First-principles data

According to PBEsol ΔSCF on r²SCAN+rVV10 geometries, an N atom (in C4H12NSi; bonded to 2 C and Si) of the adsorbed product of the step N-H* + SiH2(NEt2)2 → N-SiH2(NEt2)* + HNEt2 on TiN(111) with NH adsorbed at 100% of the lattice positions that the next N atoms would occupy (coverage 1.08 × 10¹⁴ cm⁻²) (remark: its lab check passed, but had no case like this; an idealized termination; the product may have lower forms; the hole is probably overscreened in this small cell) has a N 1s core-level binding energy (CLBE, Fermi-level reference, aligned to one measured peak) of 399.41 eV and a binding energy offset of the nitrogen 1s photoemission peak from the substrate's own peak of 1.98 eV. According to LAK ΔSCF on r²SCAN geometries, an added N atom (bonded to 1 Ti at 1.77 Å and 2 Al at 1.83 to 1.92 Å; 1.9 Å into the amorphous Al2O3 from the electrode's outer plane) at N on O's site (1.9 Å into the amorphous Al2O3 from the electrode's outer plane) in a stack of a-Al₂O₃ between two TiN(001) contacts (5.2 extra O/nm²) (remark: atoms' shifts narrowly missed their lab check; one small model of the interface; the stack has a lower, rebuilt form) has a N 1s core-electron binding energy (CEBE) from the Fermi level, with one-line calibration to experiment of 395.16 eV and a N 1s binding energy shift with respect to the average peak position within the electrode without the defect of -2.07 eV. At the PBEsol ΔSCF on r²SCAN+rVV10 geometries level, an N atom (in C16H40N4Ta, which has no bond to the surface; bonded to C and Ta) of reacted Ta(NtBu)(NEt2)3 (turned into C16H40N4Ta (with H from the slab, with no bond to the surface)) on OH/NH-terminated β-Si₃N₄(0001) with 6.0 OH nm⁻² and 6.0 NH nm⁻² (coverage 0.67 × 10¹⁴ cm⁻²) (remark: its lab check passed, but had no case like this; the surface is metastable, as it has a lower form; other products may be lower) shows a BE(N 1s) relative to E_vac of the surface prior to adsorption (single-line experimental calibration) of 403.01 eV and a binding energy offset of the nitrogen 1s photoemission peak from the substrate's own peak of 0.09 eV. According to r²SCAN ΔSCF on r²SCAN+rVV10 geometries, an N atom (bonded to 2 C and Ta; accepting an H bond from O; one of 3 alike) of intact adsorbed Ta(NtBu)(NMe2)3 on hydroxylated α-Al₂O₃(0001) surface with 15.3 bridging OH groups per nm² (coverage 0.73 × 10¹⁴ cm⁻²) (remark: its lab check passed, but had no case like this) has a BE(N 1s) relative to E_vac of the surface prior to adsorption (single-line experimental calibration) of 402.31 eV. At the HSE06 ΔSCF on r²SCAN+rVV10 geometries level, an N atom (bonded to 2 C and Hf) of intact adsorbed Hf(NMe2)4 on bare 4H-SiC(11-20) (coverage 0.93 per nm²) (remark: its lab check passed, but had no case like this; partly dissociated, with a bond stretched by over 18%) shows a BE(N 1s) relative to E_vac of the surface prior to adsorption (single-line experimental calibration) of 404.47 eV. At the HSE06 ΔSCF on r²SCAN+rVV10 geometries level, a surface N atom (bonded to 3 Ga, and to N of the adsorbate; 0.1 Å below the adsorbate-free surface's top heavy atom) beside intact adsorbed N2O on clean (101̄0) surface of GaN (coverage 1.01 × 10¹⁴ cm⁻²) (remark: its lab check passed, but had no case like this) shows a BE(N 1s) relative to E_vac of the surface prior to adsorption (single-line experimental calibration) of 402.97 eV and a binding energy offset of the nitrogen 1s photoemission peak from the substrate's own peak of 1.18 eV. According to PBEsol ΔSCF on r²SCAN+rVV10 geometries, an N atom (bonded to 2 C and Si, and to Si of the surface) of intact adsorbed SiH2(NEt2)2 on clean (010)-oriented NiSi surface (Pnma convention, b shorter than a and c) (coverage 0.44 × 10¹⁴ cm⁻²) (remark: its lab check passed, but had no case like this; the thin slab distorts; the surface is metastable, as it has a lower form) has a N 1s core-level binding energy (CLBE, Fermi-level reference, aligned to one measured peak) of 399.76 eV. At the HSE06 ΔSCF on r²SCAN+rVV10 geometries level, an N atom (bonded to 2 C and Sn, and to Mg of the surface; one of 3 alike) of intact adsorbed Sn(NMe2)4 on clean (100) surface of MgO (coverage 0.71 × 10¹⁴ cm⁻²) (remark: its lab check passed, but had no case like this) shows a BE(N 1s) relative to E_vac of the surface prior to adsorption (single-line experimental calibration) of 402.82 eV. At the HSE06 ΔSCF on r²SCAN+rVV10 geometries level, an N atom (in C8H25HfN4; bonded to 2 C and Hf, and to In of the surface) of reacted Hf(NMe2)4 (turned into C8H25HfN4 (with H from the slab, on In and O)) on hydroxylated bixbyite In₂O₃(111) surface with 3.4 bridging OH groups per nm² (coverage 0.56 × 10¹⁴ cm⁻²) (remark: its lab check passed, but had no case like this; other products may be lower) shows a BE(N 1s) relative to E_vac of the surface prior to adsorption (single-line experimental calibration) of 402.14 eV. At the HSE06 ΔSCF on r²SCAN+rVV10 geometries level, an N atom (bonded to 3 Si, and to Hf of the surface) of intact adsorbed trisilylamine on clean monoclinic HfO₂(1̄11) surface (coverage 0.76 × 10¹⁴ cm⁻²) (remark: its lab check passed, but had no case like this; at best metastable, as a reacted form is lower) shows a BE(N 1s) relative to E_vac of the surface prior to adsorption (single-line experimental calibration) of 403.30 eV. At the PBEsol ΔSCF on r²SCAN geometries level, an N atom (bonded to 1 Si at 1.72 Å and 5 Ti at 2.16 to 2.66 Å; 3.0 Å from the defect's centre; 0.5 Å outside the electrode's outer plane) at an N vacancy (in the electrode's outer plane) in a stack of amorphous SiO2 between TiN(001) electrodes with 1.7 more O per nm² (remark: atoms' shifts narrowly missed their lab check; one small model of the interface) shows a N 1s core-electron binding energy (CEBE) from the Fermi level, with one-line calibration to experiment of 397.72 eV, a N 1s binding energy shift with respect to the average peak position within the electrode without the defect of 0.28 eV, a nitrogen 1s chemical shift excluding final-state screening, referred to the average photoemission line inside the electrode when the defect is not present of -0.04 eV and a final-state contribution to the N 1s core-level shift relative to the mean line inside the electrode without the defect of 0.32 eV. According to r²SCAN ΔSCF on r²SCAN+rVV10 geometries, an N atom (bonded to 2 C and Zr, and to Si of the surface; one of 2 alike) of intact adsorbed Zr(NEtMe)4 on clean Si(100)-p(2×2) surface with asymmetric dimers (coverage 0.42 × 10¹⁴ cm⁻²) (remark: its lab check passed, but had no case like this; partly dissociated, with a bond stretched by over 18%) has a BE(N 1s) relative to E_vac of the surface prior to adsorption (single-line experimental calibration) of 404.13 eV. According to r²SCAN ΔSCF on r²SCAN+rVV10 geometries, an N atom (bonded to 4 Al of the surface) of reacted NF3 (split into N (on Al) and 3 × F (on Al)) on bare Al(111) surface (coverage 0.91 × 10¹⁴ cm⁻²) (remark: its lab check passed, but had no case like this; other products may be lower) has a N 1s core-level binding energy (CLBE, Fermi-level reference, aligned to one measured peak) of 396.47 eV. According to PBEsol ΔSCF on r²SCAN+rVV10 geometries, an N atom (bonded to 2 C and Hf) of intact adsorbed Hf(NMe2)4 on clean (101̄0) surface of AlN (coverage 0.59 × 10¹⁴ cm⁻²) (remark: its lab check passed, but had no case like this; partly dissociated, with a bond stretched by over 18%) has a BE(N 1s) relative to E_vac of the surface prior to adsorption (single-line experimental calibration) of 403.26 eV and a binding energy offset of the nitrogen 1s photoemission peak from the substrate's own peak of 1.91 eV. According to r²SCAN ΔSCF on r²SCAN+rVV10 geometries, an N atom (in a molecule with no bond to the surface; bonded to C and W; one of 2 alike) of intact adsorbed W(NtBu)2(NMe2)2 on α-cristobalite SiO2(101) with 2.4 OSiMe3 and 2.4 OH per nm² (coverage 0.61 per nm²) (remark: its lab check passed, but had no case like this; one of several forms of this termination) has a BE(N 1s) relative to E_vac of the surface prior to adsorption (single-line experimental calibration) of 401.30 eV. At the r²SCAN ΔSCF on r²SCAN+rVV10 geometries level, an N atom (bonded to 2 C and Ta) of intact adsorbed Ta(NtBu)(NEt2)3 on bare Ir(111) surface (coverage 0.63 × 10¹⁴ cm⁻²) (remark: its lab check passed, but had no case like this) shows a N 1s core-level binding energy (CLBE, Fermi-level reference, aligned to one measured peak) of 397.76 eV.